| Crystal | Functional | Surface energy σ [J/m^2] |
|---|---|---|
| Cu3Au-type InZr3(110) | r2SCAN | 1.86 |